Calculated properties

Compound, Symmetry, System, Functional, Result
TaSi2, P4/nmm, -, LDA, DOS within ~0.2 eV of EF 0.332 states/eV per atom
alpha-Bi, -, (11-20)-plane biaxial strain: -0.8%, HSE12, lowest zone-center optical phonon frequency (negative if imaginary) 96.46 cm^-1
WTlOBr4, C2/m, "ε_biax = +1.6% in the (100) plane, all other strains zero", r2SCAN+rVV10, DOS within ~0.2 eV of EF 0.876 states/eV per atom; mean in-plane stress σ∥ (positive = tensile) 2.322 GPa
Cs2HgSiSe4, I-4, with the lattice vectors of Cs2HgGeSe4, HSE06, lowest zone-center optical phonon frequency (negative if imaginary) 15.71 cm^-1